Computed values

r²SCAN gives c-Ge (Fd-3m) containing 1.4×10²¹ Tl atoms per cm³ on lattice sites (3.12 at.%) (periodically doped with neutral impurities, r2SCAN cell parameters from before doping, excluding SOC, CB edge read at the L point) (remark: not checked against measurements) a Fermi velocity relative to that of the undoped band, corrected for supercell zone folding of 1.01, a Bloch character of the unfolded band at the Fermi energy of 74 %, a Tl contribution to the band at the Fermi level of 8.3 % and a wavefunction weight of the undoped band on the replaced atom at kF of 3.1 %.
r²SCAN gives hexagonal ZnO (P63mc) in which In substitutes for 1.39% of the Zn (dopant concentration 5.9×10²⁰ cm⁻³) (neutral dopants in a periodic supercell, undoped r2SCAN lattice parameters, without SOC) (remark: not checked against measurements) a Fermi velocity relative to that of the undoped band, corrected for supercell zone folding of 0.99, a Bloch character of the unfolded band at the Fermi energy of 95 %, an In contribution to the band at the Fermi level of 4.9 % and a wavefunction weight of the undoped band on the replaced atom at kF of 0.6 %.